Simulation summary

Mg2Hg3Zn3Se8 in No. 156 by r²SCAN → softest optical mode frequency at q = 0 (negative if unstable) 14.73 cm^-1, lattice contribution to the thermal conductivity normal to the c axis at 300 K 1.562 W/mK
AlB2 in No. 191, +2.4% [11-20] uniaxial strain by HSE → volume 8.6 A^3/atom
Zr3Cu2 in No. 139 by r²SCAN → calculated density 7.209 g/cm^3, ⟨d_NN⟩ 2.782 Å, lattice parameter along the a axis 3.270 Å, lattice constant c 17.26 Å, mean distance between the zirconium site and the 14 closest atoms 3.181 Å
NbHf3C4 in Pmmm by GGA-PBEsol → B_0 268 GPa
CaHf2Pt2 in I4/mmm by HSE → B_0 117 GPa
TlCu3O2 in No. 3 by HSE → calculated bandgap 1.03 eV
TiTa3Si2 in No. 42 by HSEsol → volume 15.5 A^3/atom
Rh2CdIn3 in No. 69 by HSE → DOS near E_F (about ±0.4 eV) 0.350 states/eV per atom, G_VRH 49.50 GPa, aggregate Young's modulus Y (VRH) 128.5 GPa, Γ-point frequency of the computational cell's topmost phonon branch 232.5 cm^-1, E_mix (ref. RhIn2 and RhCd2, both I4/mcm) -44.73 meV atom⁻¹, ν (Hill average) 0.298
HfPbGe2O8 in Cmm2 by r²SCAN (remark: without LO-TO splitting) → highest Γ-point phonon frequency 803 cm^-1
zinc blende MgTe, -3% biaxial (111) strain at constant perpendicular cell length by r²SCAN → ⟨d_NN⟩ 2.740 Å, shortest Te nearest-neighbour distance 2.740 Å, longest Te bond length in the first coordination shell 2.753 Å
Ir4NiSi2 in No. 166, +1.5% equibiaxial strain in (0001) by rMGGAC → DOS near E_F (about ±0.2 eV) 0.544 states/eV per atom
Sr2AuN in No. 166, in the Ca2AuN lattice by MS2 → calculated smallest direct gap 0.232 eV
ScMgAlO4 in No. 160 by GGA-PBEsol → calculated bandgap 4.26 eV
MgZr3N in No. 47, -1.2% equibiaxial strain in (100) by optB88-vdW → DOS near E_F (about ±0.2 eV) 0.557 states/eV per atom
NbTaMo4 in Cmmm by GGA-PBEsol → DOS near E_F (about ±0.2 eV) 0.444 states/eV per atom, G_VRH 110.7 GPa, aggregate Young's modulus Y (VRH) 289.9 GPa, ν (Hill average) 0.309, polycrystalline longitudinal sound velocity 5.939 km s⁻¹, transverse sound velocity v_t of the polycrystalline aggregate 3.120 km s⁻¹
Zr6AgP2 in No. 189 by r²SCAN → calculated density 6.727 g/cm^3, ⟨d_NN⟩ 2.788 Å, lattice parameter along the a axis 7.402 Å, lattice constant c 3.732 Å, mean distance between the silver site and the 6 closest atoms 2.724 Å
L12 CrPt3 in Pm-3m, +0.75% biaxial strain in the (110) plane by GGA-PBEsol → softest optical mode frequency at q = 0 (negative if unstable) 120.1 cm^-1
MgCdPb2N4 in I-4 by LDA → volume 15.3 A^3/atom
Mo2N in No. 162 by LDA → DOS near E_F (about ±0.2 eV) 0.590 states/eV per atom
Ga2Al2N3As in No. 156, pressure: 20 GPa by GGA-PBEsol → DOS near E_F (about ±0.2 eV) 0.243 states/eV per atom
GaAlAs2 in Pmm2, on the lattice of GaAlP2 by GGA-PBEsol (remark: without LO-TO splitting) → highest Γ-point phonon frequency 418 cm^-1
C54 TiGe2 in Fddd, -0.5% biaxial strain in the (001) plane by GGA-PBEsol → DOS near E_F (about ±0.2 eV) 0.362 states/eV per atom, strain energy 0.615 meV atom⁻¹, mean in-plane normal stress in the tension-positive convention -1.249 GPa
K2SiCl6 in No. 225 by GGA-PBEsol (remark: without LO-TO splitting) → highest Γ-point phonon frequency 420 cm^-1
Cs2LiSbBr6 in No. 225 by evGW0@PBEsol → calculated smallest direct gap 4.274 eV
WMoPt4 in No. 123 by r²SCAN → volume 15.3 A^3/atom
Mg3GeO in No. 74 by HISS → volume 14.7 A^3/atom
KLiCu2Br4 in No. 23, -0.5% [010] uniaxial strain by CHGNet 0.3.0 (machine-learned potential) (remark: without LO-TO splitting) → highest Γ-point phonon frequency 291 cm^-1
NiAg5 in Cmmm by TM → DOS near E_F (about ±0.2 eV) 0.392 states/eV per atom
La2Zn2AsSbO2 in No. 99, +2.4% equibiaxial strain in (001) by GAM → calculated bandgap 0.22 eV
Hf3BC3 in No. 123 by HSE → calculated bandgap 0.00 eV
TiNb2Mn3 in P4/mmm, +0.5% uniaxial strain along [100] by SevenNet-l3i5 (machine-learned potential) → softest optical mode frequency at q = 0 (negative if unstable) 80.37 cm^-1
Au4SiP in No. 166 by PET-OMat-S (machine-learned potential) → B_0 96 GPa